Computed values

| Crystal | Space group | Theory | Remark | Result |
|---|---|---|---|---|
| Co3NiAl4 | R3 | PET-OMat-S (machine-learned potential) | without LO-TO splitting | highest phonon wavenumber at q = 0 (without LO–TO splitting) 396 cm-1 |
| In3AlB2N6 | Cm | PBEsol | - | computed energy band gap 0.7 eV |
| CoNi3Ge2Si2 | Pm | SCAN | doubtful: it includes the strain energy of another functional's geometry | enthalpy of formation -0.4 eV atom⁻¹ |
| Zr2Ti2CN3 | R-3m | TPSS | doubtful: it includes the strain energy of another functional's geometry | enthalpy of formation -1.6 eV atom⁻¹ |